First-principles data

- Sr3SiO (space group Imma): DFT-PBEsol shear modulus (Hill average) 23.35 GPa, Young's modulus (Hill average) 60.80 GPa, Poisson's ratio (Hill average) 0.302, longitudinal speed of sound in a polycrystal 4.491 km/s, transverse speed of sound in a polycrystal 2.391 km/s, elastic Debye temperature 272.1 K
- SrCuIn2Ge (space group I4mm, No. 107): SevenNet-l3i5 (machine-learned potential) shear modulus (Hill average) 12.87 GPa, Young's modulus (Hill average) 35.42 GPa, elastic constant C11 67.39 GPa, elastic constant C12 31.14 GPa, elastic constant C13 39.45 GPa, elastic constant C33 78.04 GPa
- Ag8Ga (space group I4/mmm, No. 139): SevenNet-l3i5 (machine-learned potential) shear modulus (Hill average) 15.81 GPa, Young's modulus (Hill average) 44.68 GPa, elastic constant C11 110.3 GPa, elastic constant C12 68.59 GPa, elastic constant C13 77.88 GPa, elastic constant C33 101.6 GPa
- InLuZn (space group P-62m): SevenNet-l3i5 (machine-learned potential) shear modulus (Hill average) 17.96 GPa, Young's modulus (Hill average) 49.37 GPa, elastic constant C11 90.21 GPa, elastic constant C12 48.17 GPa, elastic constant C13 59.01 GPa, elastic constant C33 77.50 GPa